First-principles data

crystal  system  method  remark  result
amorphous phase of ZrSiO4  reaction Zr-O + H2O → Zr-OH + H-O of one molecule with one Zr-O bond, state: product, site: one 2.09 Å bond selected for low TS energy, attacked Zr neighbours: 5 O, leaving O neighbours: 3 Zr, angles to the bond at O: 98°, 149°  r2SCAN+rVV10  a learned potential made the glass; other bonds change too; the attacked bond doesn't fully break  Bader charge on Zr at the site of attack 2.68 e; Bader charge q(O) of the leaving atom -1.33 e; AIM charge on the oxygen atom from the reactant molecule -1.35 e; transferred-H Bader charge 0.63 e
amorphous phase of ZrO2  reaction Zr-O + NH3 → Zr-NH2 + H-O of one molecule with one Zr-O bond, at one 2.18 Å bond picked for a low product, with the attacked Zr bonded to 6 O, and the leaving O to 4 Zr at angles of 100°, 103° and 106° to the bond, at the transition state  r2SCAN+rVV10  a learned potential made the glass; other bonds change too; the attacked bond doesn't fully break  Bader charge on Zr at the site of attack 2.63 e; Bader charge q(O) of the leaving atom -1.32 e; AIM charge on the nitrogen atom from the reactant molecule -1.41 e; transferred-H Bader charge 0.51 e